Simulation summary

At the PET-OMat-S (machine-learned potential) level, monoclinic BGaNbTa [Cm] shows a Voigt–Reuss–Hill shear modulus of 92.14 GPa, an isotropic Young's modulus in the Voigt–Reuss–Hill (VRH) scheme of 231.7 GPa, a maximum zone-centre phonon frequency ω_max of the modelled cell of 681.0 1/cm, a mixing enthalpy with respect to R3m Ta₂GaB and R3m Nb₂GaB of -0.142 meV per atom, a ν (Hill average) of 0.257 and an isotropic aggregate V_P of 5.417 km s⁻¹. At the PET-OMAD-S (machine-learned potential) level, Hg2SnSiAs4 [I-4] shows a Voigt–Reuss–Hill shear modulus of 24.29 GPa, an isotropic Young's modulus in the Voigt–Reuss–Hill (VRH) scheme of 64.12 GPa, an elastic stiffness c11 of 82.03 GPa, an elastic stiffness c12 of 50.12 GPa, an elastic stiffness c13 of 48.35 GPa and an elastic stiffness c33 of 76.36 GPa.